1. CeAuAl in Pnma: DFT-r2SCAN DOS at EF 0.95 per eV per atom
2. BaMo2O5(SeO3)2 in Cmc2_1: DFT-r2SCAN VB1–VB2 splitting 0.00 eV